Simulation summary

Pd5RhSn2 (Pbam, orthorhombic) | r²SCAN | avg. Bader vol. (Rh): 16.3 Å^3 | avg. Bader vol. (Pd): 16.0 Å^3 | avg. Bader vol. (Sn): 15.3 Å^3
B2C2Ca (P4/mbm, tetragonal) | r²SCAN | avg. Bader vol. (Ca): 12.1 Å^3 | avg. Bader vol. (B): 3.5 Å^3 | avg. Bader vol. (C): 17.1 Å^3